Simulation summary

evGW0@r2SCAN run on ordered AuBr₀.₅I₀.₅ [P-42₁m, tetragonal], [110] axis strained uniaxially by +1% finished: calculated smallest direct gap = 2.761 eV
r2SCAN run on K₂RbBiF₆ [R3, rhombohedral], (11-20) plane strained biaxially by +2% finished: volume = 21.0 Å³ per atom
PBEsol run on CuPb₂As₃ [Cc, monoclinic], (010) in-plane biaxial strain of +3%, no out-of-plane cell relaxation finished: lowest optical phonon at the zone centre (negative if imaginary) = 37.02 cm⁻¹
PET-OMAD-S (machine-learned potential) run on Ca₂ZnAl [Cmcm, orthorhombic] finished: shear modulus (Hill average) = 21.03 GPa, Young's modulus (Hill average) = 53.43 GPa, Poisson's ratio (Hill average) = 0.270, longitudinal speed of sound in a polycrystal = 4.745 km/s, transverse speed of sound in a polycrystal = 2.662 km/s, elastic Debye temperature = 305.2 K
TASK run on TiVGe [Pmm2, orthorhombic] finished: density of states within about 0.2 eV of the Fermi level = 0.620 states/eV per atom
PET-OMat-S (machine-learned potential) run on ordered HfGeSe₀.₂₅S₀.₇₅ [I4mm, tetragonal] finished: formation energy = -1.02 eV per atom
PBEsol run on SrInClBr₂ [P2₁/m, monoclinic], (001) plane strained biaxially by +2.4% finished: volume = 33.0 Å³ per atom
r2SCAN run on Hf2Mn3Ir [R-3m], -1% biaxial strain in the (11-20) plane (remark: not the ground state) finished: density of states within about 0.2 eV of the Fermi level = 0.641 states/eV per atom, spin polarisation near the Fermi level = 5.86 %, largest spin moment on one atom = 3.186 μB, energy relative to the unstrained cell = 3.372 meV/atom, mean in-plane stress, positive in tension = -3.107 GPa
rVV10 run on Nb2SnS2Se4 [P3m1] finished: lowest optical phonon at the zone centre (negative if imaginary) = 22.87 cm⁻¹
TPSS run on L12 TiNi₃ [Pm-3m, cubic] finished: formation energy = -0.47 eV per atom [measured: TiNi3 (D024, P63/mmc): formation enthalpy = -140 kJ/mol]
Stillinger-Weber (force field) run on ordered Cd₀.₄Zn₀.₆S₀.₆Te₀.₄ [R3m, rhombohedral] finished: volume = 25.0 Å³ per atom
r2SCAN run on ordered Ba₂Sb₀.₅P₀.₅ [P4/mmm, tetragonal] finished: formation energy = -1.04 eV per atom
r2SCAN+rVV10 run on LaPtTe [P-6m2] finished: calculated band gap = 0.00 eV
BEEF-vdW run on La₂AlPtGe₂ [Pc, monoclinic] finished: density of states within about 0.4 eV of the Fermi level = 0.614 states/eV per atom, energy of mixing from LaAlGe and LaPtGe in the I41md structure = 17.76 meV/atom
LDA run on Ba₂Nb₂O₇ [C2/m, monoclinic] finished: calculated band gap = 4.18 eV
TM run on Ca3SiO5 [P-43m] finished: mean electron effective mass = 0.43 electron masses
SevenNet-l3i5 (machine-learned potential) run on V4GaGe [P4/mmm], +1% biaxial strain in the (001) plane finished: energy relative to the unstrained cell = 2.094 meV/atom, mean in-plane stress, positive in tension = 2.371 GPa
PBEsol run on Ca₃MgAs₂N₆ [P1, triclinic] finished: shear modulus (Hill average) = 50.33 GPa, Young's modulus (Hill average) = 131.5 GPa, highest zone-centre vibration of the computed cell = 824.9 cm⁻¹, energy of mixing from Mg2AsN3 and Ca2AsN3 in the Cmc21 structure = 16.59 meV/atom, Poisson's ratio (Hill average) = 0.306, longitudinal speed of sound in a polycrystal = 6.980 km/s
LDA run on ScCu₅ [F-43m, cubic] finished: volume = 12.5 Å³ per atom
r2SCAN+D3(BJ)-ATM run on ScGaZnO₄ [R3m, rhombohedral], (0001) plane strained biaxially by +1.5% finished: mean electronic relative permittivity = 4.066, long-wavelength refractive index (mean over directions) = 2.016, birefringence (extraordinary less ordinary index) = -0.035
vdW-DF3-opt2 run on RbAgH₂I₄ [I222, orthorhombic] finished: formation energy = -0.65 eV per atom
SevenNet-l3i5+D3(BJ) (machine-learned potential) run on InSeI [C2/m, monoclinic] (remark: doubtful: it relaxed to a cell whose proportions differ from the given one's by over 8%) finished: lowest optical phonon at the zone centre (negative if imaginary) = 28.97 cm⁻¹
optB88-vdW run on ordered Cd₀.₅Hg₀.₅S₀.₂₅Se₀.₂₅Te₀.₅ [Amm2, orthorhombic] finished: volume = 32.2 Å³ per atom
vdW-DF2 run on ordered In₀.₅Ga₂.₅N₂As [P1, triclinic] (remark: doubtful: it includes the strain energy of another functional's geometry) finished: energy of mixing from In3N2As and Ga3N2As in the Imm2 structure = 3.281 meV/atom
PBEsol run on V4Mo [R-3m], at 8 GPa (remark: without LO-TO splitting) finished: highest zone-center phonon frequency = 284 cm⁻¹
r2SCAN run on SnHfSi2O8 [P2/m] finished: hole mass (harmonic mean over directions) = 1.504 m_e
r2SCAN+SOC run on ZrGaInAl [Pmmm, orthorhombic] finished: formation energy = -0.37 eV per atom
BLYP run on PdNi2Tl [P4/mmm] finished: net magnetic moment = 0.18 μB per atom
r2SCAN run on HgZn7S6Te2 [P3m1], +1% biaxial strain in the (0001) plane finished: volume = 22.8 Å³ per atom
GFN1-xTB (tight binding) run on ordered GaP₀.₇₅As₀.₂₅ [P3m1, trigonal], (11-20) plane strained biaxially by +1% finished: volume = 23.2 Å³ per atom
HSE06 run on Ni₅Li [P4/mmm, tetragonal] finished: lowest optical phonon at the zone centre (negative if imaginary) = 82.03 cm⁻¹
HSE06 run on Ba2ScBiO6 [R-3], +2% biaxial strain in the (0001) plane finished: lowest optical phonon at the zone centre (negative if imaginary) = 19.86 cm⁻¹